{"compound": "Rh", "space_group": "No. 225", "system": "silicon as a solute on the (111) face, Si_ad bound to the close-packed B-step with a triangular microfacet, one adatom per 8.0 Å step length, non-reconstructed (332) vicinal slab, 12.3 Å terraces", "method": "GGA-PBEsol", "remark": "converged only to about 0.04 eV", "work-function shift Δφ with respect to the clean surface [eV]": 0.14}